Calculated properties

Ti₅O (No. 12) / r2SCAN / computed E_gap 0.0 eV